r²SCAN+U gives rhombohedral F6 Mo1 W1 (space group R-3) a nearest neighbours (Mo–F) of 2.06 Å and a nearest neighbours (W–F) of 2.07 Å. r²SCAN gives Cu3NbTe2S2 (space group Cmm2) a nearest neighbours (Nb–S) of 2.31 Å, a nearest neighbours (Cu–S) of 2.35 Å and a nearest neighbours (Cu–Te) of 2.59 Å. r²SCAN predicts that orthorhombic Cd1 Cu2 S2 Se2 Sn1 (space group Fmm2) has a nearest neighbours (Cu–S) of 2.30 Å, a nearest neighbours (Cu–Se) of 2.44 Å, a nearest neighbours (Sn–S) of 2.47 Å and a nearest neighbours (Cd–S) of 2.56 Å. r²SCAN+rVV10 gives SbN2F5 (space group Immm) a nearest neighbours (N–N) of 1.09 Å and a nearest neighbours (Sb–F) of 1.85 Å. r²SCAN+rVV10 predicts that cubic Cd1 Hg3 Te4 (space group P-43m) has a nearest neighbours (Cd–Te) of 2.82 Å and a nearest neighbours (Hg–Te) of 2.83 Å. r²SCAN predicts that tetragonal Cs3 F6 Y1 (space group I4/mmm) has a nearest neighbours (Y–F) of 2.15 Å and a nearest neighbours (Cs–F) of 2.85 Å. r²SCAN predicts that AuInGeS3 (space group Cmcm) has a nearest neighbours (Au–S) of 2.34 Å, a nearest neighbours (Ge–S) of 2.51 Å and a nearest neighbours (In–S) of 2.61 Å. r²SCAN+rVV10 predicts that Ba2Mn2Bi2O (space group P63/mmc) has a nearest neighbours (Mn–O) of 1.95 Å, a nearest neighbours (Ba–O) of 2.76 Å, a nearest neighbours (Mn–Bi) of 2.87 Å and a nearest neighbours (Ba–Bi) of 3.58 Å. r²SCAN gives hexagonal Ba3 O9 Sr1 Ta2 (space group P63/mmc) a nearest neighbours (Ta–O) of 1.88 Å, a nearest neighbours (Sr–O) of 2.43 Å and a nearest neighbours (Ba–O) of 2.78 Å. r²SCAN+U predicts that CaCo3V4O12 (space group P1) has a nearest neighbours (V–O) of 1.79 Å, a nearest neighbours (Co–O) of 1.98 Å and a nearest neighbours (Ca–O) of 2.51 Å. r²SCAN gives monoclinic Cr1 Rh2 Te4 (space group C2/m) a nearest neighbours (Rh–Te) of 2.65 Å and a nearest neighbours (Cr–Te) of 2.79 Å. r²SCAN predicts that triclinic Li6 Nb2 O7 (space group P-1) has a nearest neighbours (Nb–O) of 1.91 Å and a nearest neighbours (Li–O) of 1.92 Å. r²SCAN gives monoclinic Ca6 S5 Se1 (space group C2/m) a nearest neighbours (Ca–S) of 2.82 Å and a nearest neighbours (Ca–Se) of 2.91 Å. r²SCAN predicts that hexagonal P7 Ru12 Sc2 (space group P-6) has a nearest neighbours (Ru–P) of 2.22 Å and a nearest neighbours (Sc–P) of 2.88 Å. r²SCAN gives trigonal Ag2 Cr1 F1 S2 (space group P-3m1) a nearest neighbours (Cr–S) of 2.43 Å and a nearest neighbours (Ag–F) of 2.49 Å. r²SCAN gives zinc-blende aluminum nitride a nearest neighbours (Al–N) of 1.89 Å. r²SCAN gives tetragonal Se2 Zr9 (space group I41/amd) a nearest neighbours (Zr–Se) of 2.66 Å and a nearest neighbours (Zr–Zr) of 2.92 Å. r²SCAN predicts that BaRu2P2 (space group I4/mmm) has a nearest neighbours (Ru–P) of 2.31 Å and a nearest neighbours (Ba–P) of 3.44 Å. r²SCAN gives trigonal Ca1 N2 Zn2 (space group P-3m1) a nearest neighbours (Zn–N) of 2.08 Å and a nearest neighbours (Ca–N) of 2.53 Å. r²SCAN predicts that LaOBr (space group P4/nmm) has a nearest neighbours (La–O) of 2.39 Å and a nearest neighbours (La–Br) of 3.30 Å. r²SCAN gives monoclinic Gd1 O6 Y3 (space group C2) a nearest neighbours (Y–O) of 2.25 Å and a nearest neighbours (Gd–O) of 2.27 Å. r²SCAN+U predicts that monoclinic Co1 Ir1 La2 O6 (space group P21/c) has a nearest neighbours (Ir–O) of 1.99 Å, a nearest neighbours (Co–O) of 2.05 Å and a nearest neighbours (La–O) of 2.41 Å. r²SCAN gives monoclinic Sc1 Se2 (space group C2/m) a nearest neighbours (Se–Se) of 2.38 Å and a nearest neighbours (Sc–Se) of 2.68 Å. r²SCAN predicts that orthorhombic lanthanum selenite (space group Pnma) has a nearest neighbours (Se–O) of 1.69 Å and a nearest neighbours (La–O) of 2.48 Å. r²SCAN+rVV10 predicts that NaBr·2H2O (space group P21/c) has a nearest neighbours (O–H) of 0.97 Å, a nearest neighbours (H–Br) of 2.33 Å and a nearest neighbours (Na–O) of 2.35 Å. r²SCAN+U predicts that Sr3CoPtO6 (space group C2/c) has a nearest neighbours (Pt–O) of 2.02 Å, a nearest neighbours (Co–O) of 2.15 Å and a nearest neighbours (Sr–O) of 2.47 Å. r²SCAN predicts that filled skutterudite LaFe4As12 (space group Im-3) has a nearest neighbours (Fe–As) of 2.36 Å and a nearest neighbours (La–As) of 3.14 Å. r²SCAN predicts that quartz-type boron arsenate (space group P3121) has a nearest neighbours (B–O) of 1.47 Å and a nearest neighbours (As–O) of 1.68 Å. r²SCAN+U gives rhombohedral F6 Fe1 Sr1 (space group R-3m) a nearest neighbours (Fe–F) of 1.85 Å and a nearest neighbours (Sr–F) of 2.68 Å. r²SCAN gives orthorhombic AGS a nearest neighbours (Ga–S) of 2.27 Å and a nearest neighbours (Ag–S) of 2.53 Å. r²SCAN predicts that double perovskite NaBa2IO6 has a nearest neighbours (I–O) of 1.88 Å, a nearest neighbours (Na–O) of 2.29 Å and a nearest neighbours (Ba–O) of 2.96 Å. r²SCAN+rVV10 predicts that tetragonal Bi1 N1 Pr2 (space group P4/nmm) has a nearest neighbours (Pr–N) of 2.30 Å and a nearest neighbours (Pr–Bi) of 3.37 Å.